DFT results

HSE06 predicts that the boron–scandium complex (B_Mg–Sc_Mg) in rock salt MgO (charge +1, spin 1/2, about Cs symmetry, nucleus: Sc with 6 O at 2.04 to 2.19 Å, part of the defect, 3.45 Å from the atom with the most spin) (remark: not checked against measurements; the sign means little, as η is near 1) has a CQ(⁴⁵Sc) of 11.0 MHz and an EFG asymmetry parameter η of 0.96.

DD-PBE0 on HSE06 geometries predicts that the scandium–titanium complex (Sc_Al–Ti_Al) in wurtzite AlN (P63mc) (charge 0, spin 1/2, about Cs symmetry, nucleus: Sc with 4 N at 2.03 to 2.09 Å, part of the defect, 3.12 Å from the atom with the most spin) (remark: not checked against measurements) has a CQ(⁴⁵Sc) of -12.1 MHz.

DD-PBE0 on HSE06 geometries predicts that Be on Si's site next to Sc on Si's site in 4H-SiC (P63mc) (4H polytype, charge 0, spin 1/2, on the quasi-cubic site of Si and the quasi-cubic site of Si, about C1 symmetry, nucleus: Sc with 5 C at 2.12 to 2.91 Å, part of the defect, 3.79 Å from the atom with the most spin) (remark: not checked against measurements; the sign means little, as η is near 1) has a CQ(⁴⁵Sc) of -6.90 MHz.

HSE06 predicts that the scandium–hydrogen complex (Sc_Hf–H_i) in monoclinic HfO2 (P21/c) (charge +1, spin 1/2, about C1 symmetry, nucleus: Sc with 7 O at 2.10 to 2.27 Å and 1 H at 2.27 Å, part of the defect, 2.27 Å from the atom with the most spin) (remark: not checked against measurements) has a CQ(⁴⁵Sc) of 10.5 MHz and an EFG asymmetry parameter η of 0.74.

HSE06 gives a scandium atom occupying a silicon lattice site (Sc_Si) in orthorhombic Si2N2O (Cmc21) (charge +1, spin 1, about C1 symmetry, nucleus: Sc with 1 O at 1.85 Å and 4 N at 1.97 to 2.87 Å, part of the defect, 2.17 Å from the atom with the most spin) (remark: not checked against measurements; the sign means little, as η is near 1) a CQ(⁴⁵Sc) of 50.3 MHz and an EFG asymmetry parameter η of 0.91.

HSE06 predicts that Ga on Zr's site next to Sc on Zr's site in monoclinic ZrO2 (P21/c) (charge -1, spin 1/2, about C1 symmetry, nucleus: Sc with 7 O at 2.06 to 2.29 Å, part of the defect, 2.29 Å from the atom with the most spin) (remark: not checked against measurements; this charge is never the stable one; the sign means little, as η is near 1) has a CQ(⁴⁵Sc) of -13.2 MHz and an EFG asymmetry parameter η of 0.94.